DFT results

| Compound | Space group | Case | Method | Remark | Work function φ [eV] | measured |
|---|---|---|---|---|---|---|
| Fe₃Ni₂ | - | film, in (001) orientation,, about 13 Å thick ({100} on the underlying tetragonal axes), with Pt for the outermost Ni | DFT-PBEsol | - | 5.2 | - |
| TiZrCN | P4/mmm | (110) surface, 6.7 Å film | DFT-PBEsol | - | 3.1 | - |
| ScSbSeTe2 | - | neutral Se-on-Sb antisite in a sheet, 35-atom cell | DFT-PBEsol | doubtful | 5.1 | - |
| GePtRuSi(001) surface | P2₁ | 9.9 Å film | DFT-HSE06 | - | 4.6 | - |
| ordered Ga₀.₅In₀.₅N(11-20) surface | R-3m | 7.9 Å film | PBE+D3(BJ) | - | 4.4 | - |
| PdPtTe₂(11-20) surface | P-3m1 | 4.2 Å film | DFT-PBE | - | 4.2 | - |
| Cl₈Sc₅ | C2/m | 2D slab, 1 layer | r2SCAN+rVV10 | - | 3.4 | - |
| MoPt₄V(100) surface | C2/m | 16.8 Å film | DFT-PBE | - | 5.3 | - |
| MoNi3 | Pmmn | (100) surface, 6.2 Å film | DFT (LDA) | - | 5.3 | - |
| Mo₃Nb₂(100) surface | C2/m | 6.5 Å film | DFT-PBEsol | - | 4.1 | - |
| RbSn3 | - | (0001) film, about 8 Å thick, with Ba for the outermost Rb | DFT-PBEsol | - | 3.3 | - |
| TiSe | P63/mmc | (10-10) surface, 5.8 Å film | DFT-PBEsol | - | 3.9 | - |
| ZrTiTe4 | - | Nb substituting for Zr in a sheet, 25% Nb | DFT-PBE | - | 4.8 | - |
| SnC | P3m1 | (11-20) surface, 5.4 Å film | DFT-PBE | - | 4.3 | - |
| ordered W₀.₅Mo₀.₅Si₂(100) surface | C2/m | 15.6 Å film | DFT-PBEsol | - | 4.5 | - |
| LuMg₃ | - | film, in (111) orientation,, about 10 Å thick, with Sc for the outermost Lu | DFT (LDA) | - | 3.8 | - |
| ZrNiSi2 | Pmn21 | (100) surface, 7.7 Å film | DFT (LDA) | - | 4.3 | - |
| Ru2Pt | Immm | (001) surface, 4.1 Å film | DFT-PBE | - | 4.2 | - |
| face-centered cubic Au(001) surface | - | 6.2 Å film | DFT-PBEsol | - | 5.3 | work function 5.47 eV (fcc, single crystal, (001) face) |
| ordered Ta₀.₅Nb₀.₅P(010) surface | Imm2 | 5.0 Å film | DFT-PBEsol | - | 4.7 | - |
| beta-FeP4 | C2/c | (001) surface, 19.2 Å film | DFT (LDA) | doubtful | 5.4 | - |
| FeB-type HfSi | Pnma | (100) surface, 10.3 Å film | DFT-PBEsol | - | 2.5 | - |
| AlPb(100) surface | C2/m | 15.8 Å film | DFT-PBEsol | - | 4.0 | - |
| ordered Ta₀.₅Nb₀.₅(010) surface | Cmmm | 9.3 Å film | DFT-PBEsol | - | 4.7 | - |
| Fe4S2TeSe | - | sheet | DFT-PBEsol | doubtful | 4.9 | - |
| L10 PtZn(110) surface | - | 6.1 Å film | DFT (LDA) | - | 4.9 | - |
| AlCuGa | - | film, in (110) orientation,, about 8 Å thick, with Zn for the outermost Al | DFT-PBEsol | - | 4.4 | - |
| MoNW(110) surface | P2/m | 4.9 Å film | DFT-PBE | - | 4.6 | - |
| CrGeTe₃ | - | substitutional Al on the Ge site in a sheet, 1 in 6 | LAK | - | 5.1 | - |
| BaIn4 | - | (100) film, about 7 Å thick | DFT-PBEsol | - | 3.9 | - |
| LaO(110) surface | Fm-3m | 10.8 Å film | PBE+D3 | - | 2.5 | - |
| BFe₂(101) surface | I4/mcm | 6.4 Å film | DFT-PBEsol | - | 4.4 | BFe2 (I4/mcm): work function 3.3 eV |